DFT results

According to PBEsol ΔSCF on r²SCAN+rVV10 geometries, a surface Mo atom (bonded to 10 Mo, and to Si of the adsorbate; level with the adsorbate-free surface's top heavy atom; one of 2 alike) beside intact adsorbed SiF2 on pristine molybdenum (110) substrate (0.89 nm⁻² coverage) (remark: its lab check passed, but had no case like this) has a Mo 3d5/2 BE (vs. E<sub>F</sub>, one-point calibration to experiment) of 227.55 eV and a XPS chemical shift of Mo 3d5/2 from the substrate component of -0.35 eV.